DFT results

Crystal & System & Method & Remark & Effective phonon frequency of the polar modes [cm^-1] \\
\hline
lanthanum–gadolinium co-doped tetragonal Hf$_{0.5}$Zr$_{0.5}$O$_2$ (P42/nmc), on 3.12% and 3.12% of cation sites respectively, with 1.56% of O sites vacant as compensation & cell and ions relaxed to zero stress, single Hf$_{15}$Zr$_{15}$LaGdO$_{63}$ SQS cell & r2SCAN+rVV10 & the tetragonal cell is distorted, and is tetragonal only on average; the cell is held, and may deform if free & 225 \\
Nd-doped tetragonal (P42/nmc) ZrO$_2$ with Nd on 6.25% of cation sites and compensating vacancies on 1.56% of O sites & cell and ions relaxed to zero stress, single Zr$_{30}$Nd$_2$O$_{63}$ SQS cell & r2SCAN+rVV10 & the cell is held, and may deform if free & 190 \\
tetragonal (P42/nmc) Hf0.5Zr0.5O2 with Al on 3.12% of the cation sites, Ga on 3.12% of the cation sites and compensating vacancies on 1.56% of the O sites & stress-free, one quasi-random Hf15Zr15AlGaO63 cell & r2SCAN+rVV10 & the tetragonal cell is distorted, and is tetragonal only on average; the cell is held, and may deform if free; the atoms moved further after the cell was relaxed, which leaves some stress & 210 \\
Nd-doped tetragonal (P42/nmc) HfO$_2$ with Nd on 12.5% of cation sites and compensating vacancies on 3.12% of O sites & cell and ions relaxed to zero stress, single Hf$_{28}$Nd$_4$O$_{62}$ SQS cell & r2SCAN+rVV10 & the tetragonal cell is distorted, and is tetragonal only on average; the cell is held, and may deform if free & 199 \\
Sn-doped t-Hf$_{0.5}$Zr$_{0.5}$O$_2$ (P42/nmc, 37.5% Sn on cation sites) & cell and ions relaxed to zero stress, single Sn$_{12}$Hf$_{10}$Zr$_{10}$O$_{64}$ SQS cell & r2SCAN+rVV10 & the tetragonal cell is distorted, and is tetragonal only on average; the cell is held, and may deform if free & 196 \\
Ti-doped t-HfO$_2$ (P42/nmc, 12.5% Ti on cation sites) & cell and ions relaxed to zero stress, single Hf$_{28}$Ti$_4$O$_{64}$ SQS cell & r2SCAN+rVV10 & the tetragonal cell is distorted, and is tetragonal only on average; the cell is held, and may deform if free; the atoms moved further after the cell was relaxed, which leaves some stress & 196 \\
tetragonal (P42/nmc) Hf0.5Zr0.5O2 with S on 3.12% of the anion sites & cell and ions relaxed to zero stress, single Hf$_{16}$Zr$_{16}$O$_{62}$S$_2$ SQS cell & r2SCAN+rVV10 & the tetragonal cell is distorted, and is tetragonal only on average; the cell is held, and may deform if free & 193 \\
Yb-doped tetragonal (P42/nmc) HfO$_2$ with Yb on 12.5% of cation sites and compensating vacancies on 3.12% of O sites & cell and ions relaxed to zero stress, single Hf$_{28}$Yb$_4$O$_{62}$ SQS cell & r2SCAN+rVV10 & the tetragonal cell is distorted, and is tetragonal only on average; the cell is held, and may deform if free; the atoms moved further after the cell was relaxed, which leaves some stress; nearer to cubic than to tetragonal & 266 \\
In/Nb co-doped tetragonal Hf$_{0.5}$Zr$_{0.5}$O$_2$ (P42/nmc) with 12.5% In and 12.5% Nb on the cation sites & cell and ions relaxed to zero stress, single Hf$_{12}$Zr$_{12}$In$_4$Nb$_4$O$_{64}$ SQS cell & r2SCAN+rVV10 & the cell is held, and may deform if free & 136 \\
tetragonal (P42/nmc) Hf0.5Zr0.5O2 with Ga on 12.5% of the cation sites and Ta on 12.5% of the cation sites & stress-free, one quasi-random Hf12Zr12Ga4Ta4O64 cell & r2SCAN+rVV10 & the tetragonal cell is distorted, and is tetragonal only on average; the cell is held, and may deform if free & 212 \\
Sm-doped tetragonal (P42/nmc) ZrO$_2$ with Sm on 18.8% of cation sites and compensating vacancies on 4.69% of O sites & cell and ions relaxed to zero stress, single Zr$_{26}$Sm$_6$O$_{61}$ SQS cell & r2SCAN+rVV10 & the tetragonal cell is distorted, and is tetragonal only on average; the cell is held, and may deform if free; nearer to cubic than to tetragonal & 210 \\
Si-doped t-Hf$_{0.5}$Zr$_{0.5}$O$_2$ (P42/nmc, 12.5% Si on cation sites) & cell and ions relaxed to zero stress, single Hf$_{14}$Zr$_{14}$Si$_4$O$_{64}$ SQS cell & r2SCAN+rVV10 & the tetragonal cell is distorted, and is tetragonal only on average; the cell is held, and may deform if free & 264 \\
Si/Ce co-doped tetragonal ZrO$_2$ (P42/nmc) with 6.25% Si and 6.25% Ce on the cation sites & cell and ions relaxed to zero stress, single Zr$_{28}$Si$_2$Ce$_2$O$_{64}$ SQS cell & r2SCAN+rVV10 & the tetragonal cell is distorted, and is tetragonal only on average; the cell is held, and may deform if free & 215 \\
tetragonal (P42/nmc) ZrO2 with Ti on 6.25% of the cation sites & stress-free, one quasi-random Zr30Ti2O64 cell & r2SCAN+rVV10 & the cell is held, and may deform if free & 207 \\
tetragonal (P42/nmc) HfO2 with Ni on 3.12% of the cation sites and compensating vacancies on 1.56% of the O sites & stress-free, one quasi-random Hf31NiO63 cell & r2SCAN+rVV10 & the tetragonal cell is distorted, and is tetragonal only on average; the cell is held, and may deform if free; the atoms moved further after the cell was relaxed, which leaves some stress & 165 \\
In-doped tetragonal (P42/nmc) Hf$_{0.5}$Zr$_{0.5}$O$_2$ with In on 12.5% of cation sites and compensating vacancies on 3.12% of O sites & cell and ions relaxed to zero stress, single Hf$_{14}$Zr$_{14}$In$_4$O$_{62}$ SQS cell & r2SCAN+rVV10 & the cell is held, and may deform if free & 181 \\